## MgZnO2 (P3m1), P3m1 order with 12% unlike pairs
DFT-LDA results
total energy minus that of the P3m1 configuration in which 38% of pairs are unlike: 5.420 meV/atom

## GaAlP$_{2}$ (gallium aluminum phosphide) (P3m1, no. 156), ordered P3m1 structure with 12% unlike-atom pairs
PBE+D3(BJ) results
remark: doubtful: it includes the strain energy of another functional's geometry
total energy minus that of the P3m1 configuration in which 38% of pairs are unlike: -1.292 meV/atom

## Mg$_{3}$Zn$_{5}$O$_{8}$ (magnesium zinc oxide) (P3m1, no. 156), ordered P3m1 structure with 25% unlike-atom pairs
DFT (PBE) results
remark: doubtful: it includes the strain energy of another functional's geometry
total energy minus that of the P3m1 configuration in which 38% of pairs are unlike: 1.860 meV/atom